{"compound": "SrAg₂Ga₂", "space_group": "I4/mmm", "method": "HSE06", "bulk elastic modulus [GPa]": 56}
{"compound": "Mg₄RhNi", "space_group": "P4/mmm", "method": "HSE06", "remark": "doubtful", "density of states within about 0.2 eV of the Fermi energy [states/eV per atom]": 0.289}